Computed values

[PET-OMat-S (machine-learned potential)] Zr4Al2CN (space group P-3m1), uniaxial strain ∥ [11-20]: -3%: strain-induced change in total energy = 10.16 meV/atom, uniaxial normal stress (compression negative) = -6.485 GPa